WGeSi (space group I4mm, tetragonal), copper incorporated on the silicon sublattice, 1 in 9 by DFT-PBEsol => D(E) averaged from about 0.4 eV below to about 0.4 eV above EF 0.294 states/eV per atom
W3GeSi5 (space group Cm, monoclinic), neutral carbon interstitial defect, 27-atom cell by DFT-PBE => D(E) averaged from about 0.4 eV below to about 0.4 eV above EF 0.242 states/eV per atom
ZnSnAs2 (space group R3m) by DFT-PBE => D(E) averaged from about 0.4 eV below to about 0.4 eV above EF 0.109 states/eV per atom
ordered CdS0.5Se0.5 (space group P4/mmm, tetragonal) by DFT-PBE (remark: doubtful) => D(E) averaged from about 0.4 eV below to about 0.4 eV above EF 0.099 states/eV per atom
ordered W0.5Mo0.5Si2 (space group Cmmm, orthorhombic) by AM05 => D(E) averaged from about 0.4 eV below to about 0.4 eV above EF 0.121 states/eV per atom
zirconium carbosulfide MAX phase (space group P6_3/mmc, hexagonal), chlorine incorporated on the sulfur sublattice, 25% Cl by DFT-r2SCAN => D(E) averaged from about 0.4 eV below to about 0.4 eV above EF 0.294 states/eV per atom
W2MoCrC4 (space group Pmm2, orthorhombic) by DFT-PBEsol => D(E) averaged from about 0.4 eV below to about 0.4 eV above EF 0.236 states/eV per atom
TaWMoN3 (space group R3, rhombohedral), lead incorporated on the tungsten sublattice, under +0.75% of biaxial strain in the (0001) plane, 1 in 4 by DFT-PBE => D(E) averaged from about 0.4 eV below to about 0.4 eV above EF 0.437 states/eV per atom
diniobium carbide (space group Pnma, orthorhombic) by WC => D(E) averaged from about 0.4 eV below to about 0.4 eV above EF 0.450 states/eV per atom
Hf2CN (space group P4/mmm, tetragonal) by DFT-PBE => D(E) averaged from about 0.4 eV below to about 0.4 eV above EF 0.224 states/eV per atom, mixing enthalpy with respect to Fm-3m HfN and Fm-3m HfC -66.19 meV per atom
ZrTiVN3 (space group P-3m1, trigonal) by WC => D(E) averaged from about 0.4 eV below to about 0.4 eV above EF 0.546 states/eV per atom
Ti5Te4 (space group I4/m, tetragonal), neutral nitrogen interstitial defect, 27-atom cell by revTPSS => D(E) averaged from about 0.4 eV below to about 0.4 eV above EF 0.699 states/eV per atom
ordered Ta0.5Nb0.5C (space group P-6m2, hexagonal), phosphorus incorporated on the carbon sublattice, 5.56% P by DFT-PBE => D(E) averaged from about 0.4 eV below to about 0.4 eV above EF 0.420 states/eV per atom
TlBi2 (space group P6/mmm), neutral Bi-on-Tl antisite, 36-atom cell by rSCAN => D(E) averaged from about 0.4 eV below to about 0.4 eV above EF 0.463 states/eV per atom
HfCo2 (space group Fd-3m) by DFT-r2SCAN => D(E) averaged from about 0.4 eV below to about 0.4 eV above EF 0.715 states/eV per atom
WSTe (space group P3m1, trigonal), neutral tungsten vacancy (site 1 of 4), 36-atom cell by PBE+D3(BJ) => D(E) averaged from about 0.4 eV below to about 0.4 eV above EF 0.232 states/eV per atom
Ti5CN4 (space group I4/m, tetragonal) by DFT (LDA) => D(E) averaged from about 0.4 eV below to about 0.4 eV above EF 0.385 states/eV per atom
ordered Mg0.75Cd0.25Cu2 (space group P-4m2, tetragonal) by DFT-r2SCAN => D(E) averaged from about 0.4 eV below to about 0.4 eV above EF 0.363 states/eV per atom
TaWMo2P4 (space group Amm2, orthorhombic), sulfur incorporated on the phosphorus sublattice (next to 3 Mo, 1 Ta and 2 W), 12.5% S by DFT-PBE => D(E) averaged from about 0.4 eV below to about 0.4 eV above EF 0.471 states/eV per atom
YTi2AlN4 (space group P-42m, tetragonal) by DFT-PBEsol => D(E) averaged from about 0.4 eV below to about 0.4 eV above EF 0.495 states/eV per atom, mixing enthalpy with respect to P-43m Y3AlN4 and P-43m Ti3AlN4 57.55 meV per atom
face-centered cubic iridium by TPSS => D(E) averaged from about 0.4 eV below to about 0.4 eV above EF 0.894 states/eV per atom
Ga3SbS4 (space group I4/mmm, tetragonal), neutral sulfur vacancy (next to 5 Ga and 1 Sb), 32-atom cell by rSCAN => D(E) averaged from about 0.4 eV below to about 0.4 eV above EF 0.225 states/eV per atom
L21 MnCo2Si by DFT-r2SCAN => D(E) averaged from about 0.4 eV below to about 0.4 eV above EF 0.269 states/eV per atom, spin polarisation near the Fermi level 95.92 %, maximum local spin moment 3.021 μB; vs experiment: ordered moment = 3.57 μB (Heusler, for Mn)
Nb3MoN4 (space group Pmm2, orthorhombic) by DFT-PBE => D(E) averaged from about 0.4 eV below to about 0.4 eV above EF 0.247 states/eV per atom